Simulation summary

tetragonal P42/nmc HfO2 with Ca and Ta substituting 3.12% and 6.25% of the cations, respectively, stress-free, one quasi-random Hf29Ta2CaO64 cell
functional: r2SCAN+rVV10
remark: the tetragonal cell is distorted, and is tetragonal only on average
CN_eff(Ta): 5.7
d_mean(Ta), bond length: 1.981 Å
CN_eff(Hf): 6.8
d_mean(Hf), bond length: 2.138 Å
CN_eff(Ca): 7.9
d_mean(Ca), bond length: 2.359 Å

antipolar Pbca phase of Hf0.5Zr0.5O2 with La and Ta substituted on 6.25% and 6.25% of the cation sites, respectively, clamped to the polar phase's (001) plane at -2% biaxial strain, in its own lowest orientation, one quasi-random Hf14Zr14La2Ta2O64 cell
functional: r2SCAN+rVV10
CN_eff(Ta): 6.7
d_mean(Ta), bond length: 2.052 Å
CN_eff(O): 3.3
d_mean(O), bond length: 2.139 Å